Simulation summary

- Cu-Au-Al compound Cu$_{2}$AuAl (P4/mmm, no. 123), keeping the Pd$_{2}$AuAl lattice: SOGGA near-Fermi-level density of states (DOS, window half-width ≈ 0.2 eV) 0.279 states/eV per atom, average band velocity magnitude at E$_{F}$ 8.868 10⁵ m/s, elastic stiffness constant C$_{11}$ 139.0 GPa, elastic stiffness constant C$_{12}$ 76.35 GPa, elastic stiffness constant C$_{13}$ 96.59 GPa, elastic stiffness constant C$_{33}$ 86.13 GPa
- barium strontium lutetium oxide BaSr$_{2}$Lu$_{2}$O$_{6}$ (I4/mmm, no. 139): CAM-B3LYP+SOC calculated E$_{g}$^dir 6.994 eV
- WAs$_{2}$ (tungsten diarsenide) (C2/m, no. 12): HSE06 hybrid DFT near-Fermi-level density of states (DOS, window half-width ≈ 0.2 eV) 0.259 states/eV per atom
- Ba$_{2}$MgSO$_{6}$ (Fm-3m, no. 225), keeping the Sr$_{2}$MgSO$_{6}$ lattice: GGA-PBEsol wavenumber of the lowest-lying optical phonon at the Brillouin zone centre (negative if imaginary) 167.9 1/cm, orientationally averaged electronic relative permittivity ε$_{r}$,∞ 4.218, n$_{∞}$ (orientational average) 2.054, signed birefringence (n$_{ε}$ − n$_{ω}$) 0.000